DFT results

α-cristobalite SiO₂(101) surface with 4.9 single silanol groups per nm², band of the Si-H stretch of SiH2 bonded to N and O (2 modes per cell) at the reacting site after the step O-SiMe3* + SiH2(NEt2)2 → O-SiH2(NEt2)* + SiMe3(NEt2) (earlier: SiMe3(NMe2) binds at O-H and loses NMe2 as HNMe2), 1.6 nm² surface cell
functional: r²SCAN+rVV10
remark: such values missed their lab check in r2SCAN+rVV10; the product may have lower forms
harmonic wavenumber (intensity-weighted mean): 2222 cm-1
anharmonic wavenumber (Morse estimate): 2146 cm-1
harmonic wavenumber with D in place of H: 1598 cm-1